diamond-cubic Ge in Fd-3m, vacancy of Ge, at the measured lattice, charge -1, spin 1/2, about Cs symmetry, nucleus: Ge with 4 Ge at 2.45 to 2.49 Å, 2.49 Å from the atom with the most spin
functional: PBEsol on HSE06 geometries
remark: probably depends on the cell's size; sensitive to the k-mesh; the isotropic part lacks core polarization
⁷³Ge isotropic HF parameter a: -5.26 MHz
⁷³Ge axial hyperfine parameter b (defined by A∥ = a + 2b): -0.76 MHz

zinc blende Si$_{0.5}$Ge$_{0.5}$, Si monovacancy next to H at an interstitial site, an ordered alloy, charge 0, spin 1/2, about Cs symmetry, nucleus: Ge with 4 Si at 2.40 to 2.41 Å, 3.96 Å from the atom with the most spin, mean of 2 alike
functional: HSE06
remark: the isotropic part lacks core polarization
⁷³Ge isotropic HF parameter a: -11.3 MHz
⁷³Ge axial hyperfine parameter b (defined by A∥ = a + 2b): -2.30 MHz

alpha-quartz germanium dioxide, N incorporated on the O sublattice, charge +1, spin 1, about C1 symmetry, nucleus: Ge with 3 O at 1.71 to 1.72 Å and 1 N at 1.95 Å, 1.95 Å from the atom with the most spin
functional: PBEsol on HSE06 geometries
remark: a lower, rearranged state exists; the isotropic part lacks core polarization
⁷³Ge isotropic HF parameter a: 8.00 MHz
⁷³Ge axial hyperfine parameter b (defined by A∥ = a + 2b): 0.23 MHz

α-alumina, Ge incorporated on the Al sublattice next to an Al monovacancy, charge -1, spin 1/2, about C1 symmetry, nucleus: Ge with 6 O at 1.84 to 1.95 Å, part of the defect, 5.46 Å from the atom with the most spin
functional: PBEsol on HSE06 geometries
remark: the isotropic part lacks core polarization
⁷³Ge isotropic HF parameter a: 0.21 MHz
⁷³Ge axial hyperfine parameter b (defined by A∥ = a + 2b): -0.01 MHz

alpha-gallium nitride, Ge incorporated on the N sublattice, charge +1, spin 1, about C3v symmetry, nucleus: Ge with 4 Ga at 2.26 to 2.35 Å, part of the defect and with the most spin
functional: DD-PBE0 on HSE06 geometries
remark: the isotropic part lacks core polarization
⁷³Ge isotropic HF parameter a: 15.6 MHz
⁷³Ge axial hyperfine parameter b (defined by A∥ = a + 2b): 13.9 MHz

diamond cubic silicon in Fd-3m, Ge at a substitutional site next to N at a substitutional site, charge 0, spin 1/2, about C3v symmetry, nucleus: Ge with 3 Si at 2.37 Å, part of the defect and with the most spin
functional: PBEsol on HSE06 geometries
remark: sensitive to the k-mesh; the isotropic part lacks core polarization
⁷³Ge isotropic HF parameter a: -57.9 MHz
⁷³Ge axial hyperfine parameter b (defined by A∥ = a + 2b): -18.2 MHz

w-aluminum nitride, Ge incorporated on the N sublattice, charge +1, spin 1, about Cs symmetry, nucleus: Ge with 4 Al at 2.28 to 2.42 Å, part of the defect and with the most spin
functional: HSE06
remark: the isotropic part lacks core polarization
⁷³Ge isotropic HF parameter a: 9.12 MHz
⁷³Ge axial hyperfine parameter b (defined by A∥ = a + 2b): 16.4 MHz